With HSE12s, we obtain for AgCoP [F4̄3m] (on the lattice of RhCoP) a DOS within ~0.2 eV of E_F of 0.266 states/eV per atom, a spin polarisation near the Fermi level of 4.61 % and a max. atomic spin moment m_s of 1.769 Bohr magnetons. Calculations on ordered PbSnSe₀.₅Te₁.₅ [R3m] (-1% biaxial strain in the (0001) plane) with HSE06 yield a theoretical bandgap energy of 0.6 eV.